DFT results

| Formula | Symmetry | Case | Method | Remark | Electron capture cross section by direct multiphonon emission at 300 K for the defect in charge state +1 [cm²] | Electron capture cross section by direct multiphonon emission at 150 K for the defect in charge state +1 [cm²] | Electron capture cross section by direct multiphonon emission at 450 K for the defect in charge state +1 [cm²] | C_n (300 K, direct multiphonon capture, defect charge q = +1 before capture) [cm³/s] | Thermal activation energy of σ_n near 300 K, electron capture at q = +1 [eV] |
|---|---|---|---|---|---|---|---|---|---|
| wurtzite AlN | P63mc | O on N's site next to interstitial H, net spin 1 μB at charge +1 and 0 μB at charge 0 | HSE06 + one-dimensional multiphonon theory | one charge is never the lowest (negative U); other routes probably dominate; such values missed their lab check badly, and real capture can be far faster | 2.7e-21 | 1.3e-21 | 1.4e-20 | 5.7e-14 | 0.07 |